Calculated properties

When rhombohedral Sc2MoAl3 (R-3m) is calculated with PET-OMAD-S (machine-learned potential), the formation enthalpy is -0.40 eV atom⁻¹.